DFT results

[r²SCAN+rVV10] SrPbTe2 (I41/amd), gap: HSE06, wavelength: 589, thickness: 500: theoretical Kane energy parameter of the lowest vertical band-to-band transition = 3.81 eV
[the study of a defect (r²SCAN, against HSE06's band edges)] m-lithium zirconate, point defect Va(O): O vacancy formation energy under O-poor conditions with the Fermi level at mid-gap = -1.49 eV
[r²SCAN+rVV10] GaAlSe3 (Cmc21): shear modulus = 21 GPa, Young's modulus E = 54 GPa
[DFT-HSE06] Ce(CO3)(OH)2 (P21): theoretical lowest direct bandgap = 2.53 eV
[DFT-HSE06] Sc7Al9O24 (Cm): theoretical energy gap = 6.37 eV
[the study of doping limits (r²SCAN, against HSE06's band edges)] monoclinic zinc metasilicate pyroxene: E_CBM − E_pin for n-type doping = 0.71 eV
[DFT-HSE06] Ag2BiCuAl4O12 (Immm): theoretical energy gap = 2.16 eV
[r²SCAN+rVV10] Sc6O5F8 (Cm): formation energy per atom = -4.03 eV atom⁻¹